DFT (r2SCAN) run on Ti3Ni4 (space group R-3), (10-11) surface, ending in half a plane of Ni over Ni and Ti finished: work function Φ = 3.92 eV
DFT (r2SCAN) run on GeP3(10-11) surface (space group R-3m, #166), top layer GeP, then 2 P finished: work function Φ = 4.65 eV
DFT (r2SCAN) run on Ag6SiO8S(001) surface (space group I41/amd, #141), top layer 4 O, then Ag finished: work function Φ = 7.13 eV
DFT (r2SCAN) run on Pt5Ni(001) surface (space group Cmmm, #65), top layer NiPt2, then 3 Pt finished: work function Φ = 5.43 eV
r2SCAN+rVV10 run on Bi2ZnBa(101) surface (space group I4/mmm, #139), top layer Bi, then Bi and Zn finished: work function Φ = 4.10 eV
DFT (r2SCAN) run on Sr2Pt4Al3Sn (space group P-4m2), (112) surface, ending in Al over Pt finished: work function Φ = 3.67 eV
DFT (r2SCAN) run on Sn6V6Y(10-10) surface (space group P6/mmm, #191), top layer YV2Sn2, then 2 Sn finished: work function Φ = 3.87 eV
DFT (r2SCAN) run on Cu3Pt2La(010) surface (space group Cmmm, #65), top layer LaCu, then Cu finished: work function Φ = 3.26 eV
DFT (r2SCAN) run on AlGaZn2La(112) surface (space group Imm2, #44), top layer Ga, then LaZnAl finished: work function Φ = 3.97 eV
DFT (r2SCAN) run on VTiN2(100) surface (space group P4/mmm, #123), top layer VN, then TiN finished: work function Φ = 3.67 eV
DFT (r2SCAN) run on CaZn2In (space group Pmma), (101) surface, ending in half a plane of Zn over Ca finished: work function Φ = 3.23 eV
DFT (r2SCAN) run on ZnPt2NiSc4(10-11) surface (space group R-3m, #166), top layer Sc, then Pt, Sc and Ni finished: work function Φ = 3.29 eV
DFT (r2SCAN) run on PtCaSb(101) surface (space group Pnma, #62), top layer Ca, then PtCaSb finished: work function Φ = 3.13 eV
DFT (r2SCAN) run on Y2Hf2N3 (space group C2/m), (100) surface, ending in half a plane of N over Y finished: work function Φ = 4.47 eV
DFT (r2SCAN) run on Ni2HfSi2(001) surface (space group I4/mmm, #139), top layer Si, then 2 Ni finished: work function Φ = 4.46 eV
DFT (r2SCAN) run on Sc8C4N(01-12) surface (space group R-3m, #166), top layer Sc, then Sc2C2 finished: work function Φ = 3.16 eV